[PW6B95-D3(BJ)//ωB97X-D3(BJ)] the gas-phase insertion SiCl(CH3)3 + SiCl2 → CH3Si(CH3)2SiCl3 (remark: the same calculation in ωB97M-V missed its lab check on activation energies): activation enthalpy at 298 K (from separated reactants, singlet path) = 40.6 kJ/mol
[CCSD(T)//PBE0-D3(BJ)] the gas-phase reaction InH2(SiMe3) → InH + SiHMe3 (remark: not checked against measurements): activation enthalpy at 298 K (one step) = 118.7 kJ/mol
[RPBE//PBE0-D3(BJ)] the gas-phase reaction AlHCl2 → AlCl + HCl (remark: the same calculation in ωB97M-V missed its lab check on main-group barriers): activation enthalpy at 298 K (one step) = 243.8 kJ/mol
[PW6B95-D3(BJ)//ωB97X-D3(BJ)] gas-phase oxidative addition of NH3 to RhCl(PF3)2 to form RhH(NH2)Cl(PF3)2 (remark: the same calculation in ωB97M-V missed its lab check on activation energies): activation enthalpy at 298 K (from separated reactants, singlet path) = 55.7 kJ/mol
[ωB97M-V//ωB97X-D3(BJ)] gas-phase oxidative addition of CH4 to Ni(CO)3 to form NiH(CH3)(CO)3 (remark: this method missed its lab check on activation energies; a far lower saddle may exist): activation enthalpy at 298 K (from separated reactants, singlet path) = 224.4 kJ/mol
[ωB97M-V//PBE0-D3(BJ) in PySCF] the gas-phase reaction TiI4 + H2 → TiHI3 + HI (remark: not checked against measurements): activation enthalpy at 298 K (one step, from separated reactants) = 156.9 kJ/mol
[r2SCAN-D4//ωB97X-D3(BJ)] gas-phase reaction Hf(CH3O)3Cp + cyclo[OSiH2OSiH2OSiH2] → Hf(OSiH2OSiH2OSiH2(cyclo[CHCHCHCHCH]))(CH3O)3, second reactant: a molecular model of a siloxane ring of three Si; surface modeled: silica (remark: not checked against measurements): activation enthalpy at 298 K (from separated reactants, singlet path) = 117.3 kJ/mol
[ωB97M-V//ωB97X-D3(BJ)] gas-phase ligand exchange Ti(N(CH3)2)4 + Al(CH3)3 → Ti(N(CH3)2)3(CH3) + Al(N(CH3)2)(CH3)2 (remark: not checked against measurements; the saddle lies below the separated products): activation enthalpy at 298 K (from separated reactants, singlet path) = -6.4 kJ/mol
[r2SCAN-D4//ωB97X-D3(BJ)] the gas-phase reaction MoO2Br2 + Si(NH2)(OSiH3)3 → MoO(NHSi(OSiH3)3)(OH)Br2, second reactant: a molecular model of an amino group on oxide; surface modeled: silicon oxynitride (remark: not checked against measurements; another of the model's groups binds in the highest saddle, which may lie too low): activation enthalpy at 298 K (from separated reactants, singlet path) = 73.0 kJ/mol
[ωB97M(2)//PBE0-D3(BJ)] gas-phase reaction Ge(hmds)2 + H2O → Ge(hmds)(OH) + SiMe3(NHSiMe3), hmds: bis(trimethylsilyl)amido (remark: not checked against measurements; the barrier from the reactants' complex may be much higher): activation enthalpy at 298 K (one step, from separated reactants) = 15.9 kJ/mol
[PBE0-D3(BJ)//ωB97X-D3(BJ)] AlF3 + HI → AlF2I + HF (gas-phase protonolysis) (remark: the same calculation in ωB97M-V missed its lab check on activation energies; the saddle lies below the separated products): activation enthalpy at 298 K (from separated reactants, singlet path) = -19.5 kJ/mol
[rev-vdW-DF2//PBE0-D3(BJ)] gas-phase reaction Al(CH3CH2CH2CH2)(CH3)2 → Al(C2H5)(CH3)2 + C2H4 (remark: the same calculation in ωB97M-V missed its lab check on main-group barriers): activation enthalpy at 298 K (one step) = 140.0 kJ/mol
[CCSD(T)//ωB97X-D3(BJ)] gas-phase reaction NH3 + SiF(OSiH3)3 → HF + Si(NH2)(OSiH3)3, second reactant: a molecular model of a fluoride; surface modeled: silica (remark: not checked against measurements): activation enthalpy at 298 K (from separated reactants, singlet path) = 102.0 kJ/mol
[CCSD(T)//PBE0-D3(BJ)] gas-phase reaction SiH3(CH2tBu) → SiH2 + neopentane (remark: the same calculation in ωB97M-V missed its lab check): activation enthalpy at 298 K (one step) = 284.0 kJ/mol
[PBE0-D3(BJ)] the gas-phase reaction SiCl3CH3 → SiCl2CH2 + HCl (remark: the same calculation in ωB97M-V missed its lab check on main-group barriers; the saddle lies below the separated products): activation enthalpy at 298 K (one step) = 330.7 kJ/mol, activation entropy at 298 K and 1 bar (one step) = 12 J/(mol K)
[PBE0-D3(BJ)] gas-phase reaction GeH3(OiPr) → GeH2 + iPrOH (remark: not checked against measurements): activation enthalpy at 298 K (one step) = 221.5 kJ/mol, activation entropy at 298 K and 1 bar (one step) = -1 J/(mol K)
[PBE0-D3(BJ)//ωB97M-V] the gas-phase reaction NiCl2 + H2 → NiHCl + HCl (remark: not checked against measurements; the saddle lies below the separated products; oxidative addition wasn't searched): activation enthalpy at 298 K (one step, from separated reactants) = 101.4 kJ/mol
[ωB97M(2)//PBE0-D3(BJ)] gas-phase reaction SiI4 + H2O → SiI3(OH) + HI (remark: not checked against measurements; the barrier from the reactants' complex may be much higher): activation enthalpy at 298 K (one step, from separated reactants) = 80.1 kJ/mol
[ωB97M(2)//PBE0-D3(BJ)] gas-phase reaction Ge(iBu)Cl3 → GeHCl3 + Me2C=CH2 (remark: not checked against measurements): activation enthalpy at 298 K (one step) = 308.2 kJ/mol
[PBE0-D3(BJ)//ωB97X-D3(BJ)] the gas-phase oxidative addition Ru(CO)3 + H2O → RuH(OH)(CO)3 (remark: the same calculation in ωB97M-V missed its lab check on activation energies): activation enthalpy at 298 K (from separated reactants, singlet path) = -6.9 kJ/mol
[PBE0-D3(BJ)] gas-phase reaction SiBr4 + H2O → SiBr3(OH) + HBr (remark: not checked against measurements; the barrier from the reactants' complex may be much higher): activation enthalpy at 298 K (one step, from separated reactants) = 73.7 kJ/mol, activation entropy at 298 K and 1 bar (one step, from separated reactants) = -137 J/(mol K)
[optB88-vdW//PBE0-D3(BJ)] gas-phase reaction Co(Me-amd)2 → Co(Me-amd)(CH3) + CH3NCNCH3, Me-amd: N,N'-dimethylacetamidinate (remark: the same calculation in ωB97M-V missed its lab check on main-group barriers; the saddle lies below the separated products; a ground state's spin is unsure; a bond opens before this saddle, over an unknown barrier): activation enthalpy at 298 K (one step) = 201.7 kJ/mol
[r2SCAN-D4//ωB97M-V] the gas-phase reaction Al(acac)3 + H2O → Al(OH)(acac)2 + Hacac, acac: acetylacetonato (remark: not checked against measurements; the saddle lies below the separated products; the barrier from the reactants' complex may be much higher): activation enthalpy at 298 K (one step, from separated reactants) = 79.9 kJ/mol
[PBE0-D3(BJ)] gas-phase reaction SiEtCl3 → SiHCl3 + C2H4 (remark: not checked against measurements): activation enthalpy at 298 K (one step) = 343.3 kJ/mol, activation entropy at 298 K and 1 bar (one step) = -12 J/(mol K)